With PBEsol ΔSCF on r2SCAN+rVV10 geometries, we obtain for a C atom (bonded to N and 2 C, and to Rh of the surface; one of 2 alike) of intact adsorbed benzotriazole on pristine Rh(111) (coverage = 1.01/nm2) (remark: its lab check passed, but had no case like this) an E_B(C 1s) (E_F = 0, calibrated to one experimental line) of 285.46 eV.

With PBEsol ΔSCF on r2SCAN+rVV10 geometries, we obtain for a C atom (bonded to 3 H and N; one of 6 alike) of intact adsorbed SiH(NMe2)3 on (2×2)-O/Ru(0001) (0.25 ML, hcp hollow) (coverage = 0.99/nm2) (remark: its lab check passed, but had no case like this; at best metastable, as a reacted form is lower; the hole is probably overscreened in this small cell) an E_B(C 1s) (E_F = 0, calibrated to one experimental line) of 286.11 eV.

Calculations on a C atom (in C2H6In; bonded to 3 H and In) of reacted InMe3 (split into C2H6In (on Si and Ti) and CH3 (on Si)) on clean C54-TiSi2(001) slab (coverage = 0.64/nm2) with PBEsol ΔSCF on r2SCAN+rVV10 geometries (remark: its lab check passed, but had no case like this; the thin slab distorts; the surface is metastable, as it has a lower form; other products may be lower) yield an E_B(C 1s) (E_F = 0, calibrated to one experimental line) of 284.18 eV.

Calculations on a C atom (in C10H14IrO4; bonded to H and 2 C; one of 2 alike) of the adsorbed product of the step Si-H* + Ir(acac)3 → Si-Ir(acac)2* + Hacac on Si(100)-(2×1), with one H on each dimer atom (coverage 0.85 per nm²) with PBEsol ΔSCF on r2SCAN+rVV10 geometries (remark: its lab check passed, but had no case like this; the product may have lower forms) yield a C 1s core-level binding energy (CLBE, from the surface's pre-adsorption vacuum level, aligned to one measured peak) of 289.10 eV.

Calculations on a C atom (in C5HF6O2, which has no bond to the surface; bonded to 3 F and C; one of 2 alike) of reacted hexafluoroacetylacetone (enol) (split into C5HF6O2 (with no bond to the surface) and H (on N)) on β-Si3N4(0001) (6.0 NH2/nm², 6.0 NH/nm²) (coverage = 0.67/nm2) with PBEsol ΔSCF on r2SCAN+rVV10 geometries (remark: its lab check passed, but had no case like this; other products may be lower) yield a C 1s core-level binding energy (CLBE, from the surface's pre-adsorption vacuum level, aligned to one measured peak) of 295.77 eV.

With HSE06 ΔSCF on r2SCAN+rVV10 geometries, we obtain for a C atom (in C2H3O2; bonded to 3 H and C) of reacted acetic acid (split into C2H3O2 (on Zr) and H (on O)) on hydroxylated monoclinic ZrO2(-111) surface (4.5 bridging OH/nm²) (coverage = 0.75/nm2) (remark: its lab check passed, but had no case like this; other products may be lower) a C 1s core-level binding energy (CLBE, from the surface's pre-adsorption vacuum level, aligned to one measured peak) of 290.14 eV.

Calculations on a C atom (in C8H13Pt; bonded to H, 2 C and Pt, and to Mo of the surface) of the adsorbed product of the step Pt(MeCp)Me3 → Pt(MeCp)Me2* + Me* on pristine Mo(110) (coverage = 0.89/nm2) with PBEsol ΔSCF on r2SCAN+rVV10 geometries (remark: its lab check passed, but had no case like this; the product may have lower forms) yield an E_B(C 1s) (E_F = 0, calibrated to one experimental line) of 284.52 eV.

With PBEsol ΔSCF on r2SCAN+rVV10 geometries, we obtain for a C atom (in C2H6Si; bonded to 3 H and Si) of the adsorbed product of the step SiMe3* → SiMe2* + Me* (earlier: SiMe3(NMe2) dissociates at its bond to NMe2) on pristine W(110) (coverage = 0.88/nm2) (remark: its lab check passed, but had no case like this; the product may have lower forms) an E_B(C 1s) (E_F = 0, calibrated to one experimental line) of 283.97 eV.

With RPBE ΔSCF on r2SCAN+rVV10 geometries, we obtain for a C atom (in C6H18N3Si; bonded to 3 H and N; C-N 1.48 Å; one of 5 alike) of reacted SiH(NMe2)3 (split into C6H18N3Si (on Ir) and H (on Ir)) on pristine Ir(111) (coverage = 0.98/nm2) (remark: its lab check passed, but had no case like this; other products may be lower) an E_B(C 1s) (E_F = 0, calibrated to one experimental line) of 285.44 eV.

With HSE06 ΔSCF on r2SCAN+rVV10 geometries, we obtain for a C atom (bonded to 2 H, C and Si) of intact adsorbed Si(nPr)Cl3 on hydroxylated monoclinic HfO2(-111), with 2.3 terminal OH and 2.3 bridging OH per nm² (coverage 0.76 per nm²) (remark: its lab check passed, but had no case like this; at best metastable, as a reacted form is lower) a C 1s core-level binding energy (CLBE, from the surface's pre-adsorption vacuum level, aligned to one measured peak) of 289.40 eV.

With HSE06 ΔSCF on r2SCAN+rVV10 geometries, we obtain for a C atom (in a molecule with no bond to the surface; bonded to H, 2 C and Hf; one of 5 alike) of intact adsorbed HfCp(NMe2)3 on amorphous SiO2 bearing 4.1 OH groups per square nanometer (coverage = 0.69/nm2) (remark: its lab check passed, but had no case like this; one small patch, and a learned potential made the glass; the surface is metastable, as it has a lower form; at best metastable, as a reacted form is lower) a C 1s core-level binding energy (CLBE, from the surface's pre-adsorption vacuum level, aligned to one measured peak) of 290.69 eV.

With PBEsol ΔSCF on r2SCAN+rVV10 geometries, we obtain for a C atom (in CO; bonded to O, and to 3 Cu of the surface) of reacted tricarbonyl(1,3-cyclohexadiene)ruthenium (split into C8H8O2Ru (on Cu) and CO (on Cu)) on pristine Cu(111) (coverage = 1.14/nm2) (remark: its lab check passed, but had no case like this; other products may be lower) an E_B(C 1s) (E_F = 0, calibrated to one experimental line) of 285.77 eV.